KH2PO3S (Cm) (+3% biaxial strain in the (100) plane) was studied in GW (G₀W₀@PBE), where its computed band gap equals 7.24 eV.